ordered Sn0.2Si0.3Ge0.5 in Cm, #8, Si_Sn^0 (next to 4 Ge), supercell of 30 atoms by PBE -> avg. 1NN radial relaxation around the defect (+ outward, − inward) -0.181 Å, maximum host-atom displacement 0.191 Å